Simulation summary

Q: What does PBEsol ΔSCF on r2SCAN+rVV10 geometries give for a C atom (bonded to O, and to Hf of the surface) of intact adsorbed CO on clean monoclinic HfO$_2$($\bar{1}$11) surface (coverage 0.76 per nm²) (remark: its lab check passed, but had no case like this; less sure, as electrons probably drifted into a level that the hole pulls down)?
A: The E$_B$(C 1s) (adsorbate-free surface E$_{vac}$ = 0, calibrated to one experimental line) is 293.74 eV.

Q: What does PBEsol ΔSCF on r2SCAN+rVV10 geometries give for a C atom (bonded to O, and to Zr of the surface) of intact adsorbed CO on clean monoclinic ZrO$_2$($\bar{1}$11) surface (coverage 0.75 per nm²) (remark: its lab check passed, but had no case like this; less sure, as electrons probably drifted into a level that the hole pulls down)?
A: The E$_B$(C 1s) (adsorbate-free surface E$_{vac}$ = 0, calibrated to one experimental line) is 293.56 eV.

Q: What does PBEsol ΔSCF on r2SCAN+rVV10 geometries give for a C atom (bonded to H, 2 C and Mg; one of 2 alike) of intact adsorbed MgCp2 on W(110) (clean surface) (coverage 0.88 per nm²) (remark: its lab check passed, but had no case like this; partly dissociated, with a bond stretched by over 18%)?
A: The C 1s BE (vs. E$_F$, one-point calibration to experiment) is 284.39 eV.

Q: What does HSE06 ΔSCF on r2SCAN+rVV10 geometries give for a C atom (in C9H24HfN3; bonded to 3 H and N; 1.7 Å above the adsorbate-free surface's top heavy atom; one of 2 alike) of the adsorbed product of the step O-H* + Hf(NEtMe)4 → O-Hf(NEtMe)3* + HNEtMe on hydroxylated hexagonal (wurtzite) ZnO(10$\bar{1}$0) with terminal OH at 3.0, bridging OH at 3.0 and H$_2$O at 3.0 per nm² (coverage 0.75 per nm²) (remark: its lab check passed, but had no case like this; the product may have lower forms)?
A: The E$_B$(C 1s) (adsorbate-free surface E$_{vac}$ = 0, calibrated to one experimental line) is 289.63 eV.

Q: What does PBEsol ΔSCF on r2SCAN+rVV10 geometries give for a C atom (bonded to 3 H and C) of intact adsorbed EtOH on F/AlN(0001) at θ = 0.75 F per surface Al (coverage 1.00 per nm²) (remark: its lab check passed, but had no case like this; the slab has an unscreened polarization field; the slab's own field lowers the top's lines by roughly 0.55 eV against the substrate's; a bond of the surface opens)?
A: The E$_B$(C 1s) (adsorbate-free surface E$_{vac}$ = 0, calibrated to one experimental line) is 290.70 eV.

Task: estimate the RPBE ΔSCF on r2SCAN+rVV10 geometries result for a C atom (bonded to 3 H and C; one of 4 alike) of intact adsorbed SiH2(NEt2)2 on clean cubic TaN(100) in a distorted geometry (coverage 0.65 per nm²) (remark: its lab check passed, but had no case like this; the thin slab distorts; the surface is metastable, as it has a lower form; the slab is probably too thin, so it may be 0.4 eV off; the hole is probably overscreened in this small cell).
Answer: C 1s BE (vs. E$_F$, one-point calibration to experiment) 286.29 eV

Q: What does PBEsol ΔSCF on r2SCAN+rVV10 geometries give for a C atom (bonded to O and W; one of 6 alike) of intact adsorbed W(CO)6 on amorphous Al$_2$O$_3$ bearing 7.2 fluorine atoms per square nanometer (coverage 0.90 per nm²) (remark: its lab check passed, but had no case like this; one small patch, and a learned potential made the glass; the surface is metastable, as it has a lower form)?
A: The E$_B$(C 1s) (adsorbate-free surface E$_{vac}$ = 0, calibrated to one experimental line) is 293.70 eV.

Q: What does RPBE ΔSCF on r2SCAN+rVV10 geometries give for a C atom (bonded to 3 H and N; one of 8 alike) of intact adsorbed Ti(NMe2)4 on Al(111) (clean surface) (coverage 0.91 per nm²) (remark: its lab check passed, but had no case like this; partly dissociated, with a bond stretched by over 18%)?
A: The C 1s BE (vs. E$_F$, one-point calibration to experiment) is 285.74 eV.

Q: What does HSE06 ΔSCF on r2SCAN+rVV10 geometries give for a C atom (in C8H24GeO2SbSi2; bonded to 3 H and O; one of 2 alike) of the adsorbed product of the step O-Ge(OMe)3* + Sb(SiMe3)3 → O-Ge(OMe)2(Sb(SiMe3)2)* + SiMe3(OMe) (earlier: Ge(OMe)4 binds at O-H and loses OMe as MeOH) on (101)-oriented α-cristobalite SiO$_2$ with a single-silanol surface concentration of 4.9 × 10¹⁴ cm⁻² (coverage 0.61 per nm²) (remark: its lab check passed, but had no case like this; the product may have lower forms; less sure, as electrons probably drifted into a level that the hole pulls down)?
A: The E$_B$(C 1s) (adsorbate-free surface E$_{vac}$ = 0, calibrated to one experimental line) is 291.90 eV.

Task: estimate the r2SCAN ΔSCF on r2SCAN+rVV10 geometries result for a C atom (bonded to 3 H and C; one of 4 alike) of intact adsorbed SiH3(NiPr2) on bare anatase TiO2(101) (coverage 0.86 per nm²) (remark: its lab check passed, but had no case like this).
Answer: E$_B$(C 1s) (adsorbate-free surface E$_{vac}$ = 0, calibrated to one experimental line) 290.11 eV

Q: What does r2SCAN ΔSCF on r2SCAN+rVV10 geometries give for a C atom (in C9H9O3Ru; bonded to O and Ru, and to Pt of the surface; C-O 1.17 Å, C-Ru 2.18 Å, C-surface Pt 2.02 Å) of the adsorbed product of the step Ru(dmbd)(CO)3 → C9H9O3Ru* + H* (Ru(dmbd)(CO)3 dissociates at a C-H bond of one of the diene's methyls; dmbd = 2,3-dimethylbutadiene) on Pt(111) with a quarter monolayer of O adsorbed at fcc hollows in a (2×2) pattern (coverage 0.94 per nm²) (remark: its lab check passed, but had no case like this; the program warned about the relaxation's electronic state; the product may have lower forms)?
A: The C 1s BE (vs. E$_F$, one-point calibration to experiment) is 285.51 eV.

Q: What does RPBE ΔSCF on r2SCAN+rVV10 geometries give for a C atom (bonded to 3 H and C; one of 3 alike) of intact adsorbed tBuNHNH2 on Cu(111) (clean surface) (coverage 1.14 per nm²) (remark: its lab check passed, but had no case like this; the hole is probably overscreened in this small cell)?
A: The C 1s BE (vs. E$_F$, one-point calibration to experiment) is 285.45 eV.

Task: estimate the PBEsol ΔSCF on r2SCAN+rVV10 geometries result for a C atom (in C5H7O2; bonded to 3 H and C; one of 2 alike) of reacted acetylacetone (enol) (split into C5H7O2 (on La) and H (on O)) on hydroxylated (0001) surface of hexagonal La$_2$O$_3$ with 10.0 OH groups per nm² (coverage 0.83 per nm²) (remark: its lab check passed, but had no case like this; one of several forms of this termination; the surface is metastable, as it has a lower form; other products may be lower; a little less sure, as it converged slowly).
Answer: E$_B$(C 1s) (adsorbate-free surface E$_{vac}$ = 0, calibrated to one experimental line) 289.06 eV

Task: estimate the r2SCAN ΔSCF on r2SCAN+rVV10 geometries result for a C atom (in C8H23N2Si; bonded to 3 H and C; 4.0 Å above the adsorbate-free surface's top heavy atom; one of 2 alike) of reacted SiH2(NEt2)2 (turned into C8H23N2Si (with H from the slab, on Ru)) on Ru(0001) with 1 ML of H in fcc sites (coverage 0.63 per nm²) (remark: its lab check passed, but had no case like this; other products may be lower; the hole is probably overscreened in this small cell).
Answer: C 1s BE (vs. E$_F$, one-point calibration to experiment) 285.79 eV

Q: What does RPBE ΔSCF on r2SCAN+rVV10 geometries give for a C atom (bonded to H and 2 C, and to Ta of the surface; one of 2 alike) of intact adsorbed HfCp(NMe2)3 on Ta(110) (clean surface) (coverage 0.81 per nm²) (remark: its lab check passed, but had no case like this; partly dissociated, with a bond stretched by over 18%)?
A: The C 1s BE (vs. E$_F$, one-point calibration to experiment) is 284.64 eV.

Task: estimate the PBEsol ΔSCF on r2SCAN+rVV10 geometries result for a C atom (in C2H5Zn; bonded to 2 H, C and Zn) of the adsorbed product of the step O-H* + ZnEt2 → O-ZnEt* + C2H6 on OH/NH-terminated β-Si$_3$N$_4$(0001) with 6.0 OH nm⁻² and 6.0 NH nm⁻² (coverage 0.67 per nm²) (remark: its lab check passed, but had no case like this; the surface is metastable, as it has a lower form; the product may have lower forms).
Answer: E$_B$(C 1s) (adsorbate-free surface E$_{vac}$ = 0, calibrated to one experimental line) 289.80 eV

Q: What does RPBE ΔSCF on r2SCAN+rVV10 geometries give for a C atom (bonded to O and 3 C) of intact adsorbed tBuOH on Rh(111) (clean surface) (coverage 1.01 per nm²) (remark: its lab check passed, but had no case like this)?
A: The C 1s BE (vs. E$_F$, one-point calibration to experiment) is 286.64 eV.

Task: estimate the RPBE ΔSCF on r2SCAN+rVV10 geometries result for a C atom (bonded to H and 2 C, and to 2 Mo of the surface; one of 2 alike) of intact adsorbed CpH on bare Mo(110) (coverage 0.89 per nm²) (remark: its lab check passed, but had no case like this).
Answer: C 1s BE (vs. E$_F$, one-point calibration to experiment) 284.37 eV

Task: estimate the HSE06 ΔSCF on r2SCAN+rVV10 geometries result for a C atom (in C4H10AlO; bonded to 3 H and Al) of reacted AlMe2(OiPr) (split into C4H10AlO (on Ge and Si) and CH3 (on Si)) on (100)-oriented Si$_{0.5}$Ge$_{0.5}$ with a bare surface (tilted dimers, p(2×2) superstructure) (coverage 0.82 per nm²) (remark: its lab check passed, but had no case like this; one random arrangement of the alloy; other products may be lower).
Answer: E$_B$(C 1s) (adsorbate-free surface E$_{vac}$ = 0, calibrated to one experimental line) 288.88 eV

Q: What does PBEsol ΔSCF on r2SCAN+rVV10 geometries give for a C atom (bonded to 2 F and C, and to As of the surface) of intact adsorbed hexafluorobutadiene on clean (110) surface of GaAs (coverage 0.74 per nm²) (remark: its lab check passed, but had no case like this)?
A: The E$_B$(C 1s) (adsorbate-free surface E$_{vac}$ = 0, calibrated to one experimental line) is 293.91 eV.

Q: What does PBEsol ΔSCF on r2SCAN+rVV10 geometries give for a C atom (in C4H12NSi; bonded to N and 3 C) of the adsorbed product of the step SiH2(NHtBu)2 → SiH2(NHtBu)* + NHtBu* on clean (100) surface of TiN (coverage 0.86 per nm²) (remark: its lab check passed, but had no case like this; the program warned about the relaxation's electronic state; the product may have lower forms; the hole is probably overscreened in this small cell)?
A: The C 1s BE (vs. E$_F$, one-point calibration to experiment) is 287.62 eV.

Task: estimate the PBEsol ΔSCF on r2SCAN+rVV10 geometries result for a C atom (in C4H10N; bonded to 3 H and C; one of 2 alike) of reacted SiH2(NEt2)2 (split into C4H12NSi (on Si) and C4H10N (on Si)) on bare Si(100), with buckled dimers (p(2×2)) (coverage 0.42 per nm²) (remark: its lab check passed, but had no case like this; other products may be lower).
Answer: E$_B$(C 1s) (adsorbate-free surface E$_{vac}$ = 0, calibrated to one experimental line) 289.47 eV

Q: What does HSE06 ΔSCF on r2SCAN+rVV10 geometries give for a C atom (in C5H5MgO3; bonded to H and 2 C; C-C 1.36 to 1.50 Å) of the adsorbed product of the step O-Mg(C5H5)* + O3 → O-Mg(C5H5O3)* (earlier: MgCp2 binds at O-H and loses Cp as CpH) on MgO with a hydroxylated (111) face carrying bridging OH at an areal density of 13.1 nm⁻² (coverage 1.09 per nm²) (remark: its lab check passed, but had no case like this; the product may have lower forms)?
A: The E$_B$(C 1s) (adsorbate-free surface E$_{vac}$ = 0, calibrated to one experimental line) is 286.92 eV.

Task: estimate the HSE06 ΔSCF on r2SCAN+rVV10 geometries result for a C atom (bonded to H and 2 C, and to Ga of the surface) of intact adsorbed hexafluoroacetylacetone (enol) on clean (10$\bar{1}$0) surface of GaN (coverage 1.01 per nm²) (remark: its lab check passed, but had no case like this; at best metastable, as a reacted form is lower).
Answer: E$_B$(C 1s) (adsorbate-free surface E$_{vac}$ = 0, calibrated to one experimental line) 289.67 eV

Q: What does PBEsol ΔSCF on r2SCAN+rVV10 geometries give for a C atom (in C3H9Si; bonded to 3 H and Si, and to Ti of the surface) of reacted SiMe3F (split into C3H9Si (on Si and Ti) and F (on Ti)) on bare, unpassivated (001) surface of the C54 polymorph of TiSi$_2$ (coverage 0.64 per nm²) (remark: its lab check passed, but had no case like this; the thin slab distorts; the surface is metastable, as it has a lower form; other products may be lower)?
A: The C 1s BE (vs. E$_F$, one-point calibration to experiment) is 284.57 eV.

Task: estimate the RPBE ΔSCF on r2SCAN+rVV10 geometries result for a C atom (in C7H9Ru; bonded to H, 2 C and Ru; one of 4 alike) of the adsorbed product of the step Ru(EtCp)2 → Ru(EtCp)* + EtCp* on Ir(111), with a quarter layer of O in fcc hollows (2×2) (coverage 0.98 per nm²) (remark: its lab check passed, but had no case like this; the product may have lower forms).
Answer: C 1s BE (vs. E$_F$, one-point calibration to experiment) 284.34 eV

Task: estimate the PBEsol ΔSCF on r2SCAN+rVV10 geometries result for a C atom (bonded to H and 2 C; one of 3 alike) of intact adsorbed pyridine on clean (111) surface of Cu$_2$O (coverage 0.81 per nm²) (remark: its lab check passed, but had no case like this; another termination may be more stable; the surface is metastable, as it has a lower form; includes a rearrangement of the slab; less sure, as electrons probably drifted into a level that the hole pulls down).
Answer: E$_B$(C 1s) (adsorbate-free surface E$_{vac}$ = 0, calibrated to one experimental line) 290.81 eV

Task: estimate the r2SCAN ΔSCF on r2SCAN+rVV10 geometries result for a C atom (bonded to 3 H and O) of intact adsorbed MeOH on clean β-Ga$_2$O$_3$(010) surface (coverage 0.73 per nm²) (remark: its lab check passed, but had no case like this; the surface is metastable, as it has a lower form).
Answer: E$_B$(C 1s) (adsorbate-free surface E$_{vac}$ = 0, calibrated to one experimental line) 292.62 eV

Q: What does PBEsol ΔSCF on r2SCAN+rVV10 geometries give for a C atom (in C8H19N2Ta; bonded to 3 H and C; one of 5 alike) of the adsorbed product of the step O-H* + O-Ta(NtBu)(NEt2)2* → (O)2Ta(NtBu)(NEt2)* + HNEt2 (earlier: Ta(NtBu)(NEt2)3 binds at O-H and loses NEt2 as HNEt2) on amorphous Ta$_2$O$_5$ bearing 4.7 OH groups per square nanometer (coverage 0.79 per nm²) (remark: its lab check passed, but had no case like this; one small patch, and a learned potential made the glass; the surface is metastable, as it has a lower form; the product may have lower forms)?
A: The E$_B$(C 1s) (adsorbate-free surface E$_{vac}$ = 0, calibrated to one experimental line) is 289.11 eV.

Task: estimate the HSE06 ΔSCF on r2SCAN+rVV10 geometries result for a C atom (in C2H6In; bonded to 3 H and In; C-In 2.14 Å) of the adsorbed product of the step O-H* + InMe3 → O-InMe2* + CH4 on In$_2$O$_3$(111) (bixbyite, hydroxylated, bridging OH: 3.4 nm⁻²) (coverage 0.56 per nm²) (remark: its lab check passed, but had no case like this; the product may have lower forms).
Answer: E$_B$(C 1s) (adsorbate-free surface E$_{vac}$ = 0, calibrated to one experimental line) 287.93 eV

Task: estimate the PBEsol ΔSCF on r2SCAN+rVV10 geometries result for a C atom (bonded to O and Ni, and to Ni of the surface; one of 2 alike) of intact adsorbed Ni(CO)4 on clean (010)-oriented NiSi surface (Pnma convention, b shorter than a and c) (coverage 0.89 per nm²) (remark: its lab check passed, but had no case like this; the thin slab distorts; the surface is metastable, as it has a lower form; partly dissociated, with a bond stretched by over 18%; at best metastable, as a reacted form is lower).
Answer: C 1s BE (vs. E$_F$, one-point calibration to experiment) 286.13 eV

Q: What does PBEsol ΔSCF on r2SCAN+rVV10 geometries give for a C atom (bonded to O and 2 C) of intact adsorbed hexafluoroacetylacetone (enol) on clean (110) surface of In$_{0.5}$Ga$_{0.5}$As (coverage 0.69 per nm²) (remark: its lab check passed, but had no case like this; the alloy is an ordered stand-in; less sure, as electrons probably drifted into a level that the hole pulls down)?
A: The E$_B$(C 1s) (adsorbate-free surface E$_{vac}$ = 0, calibrated to one experimental line) is 290.94 eV.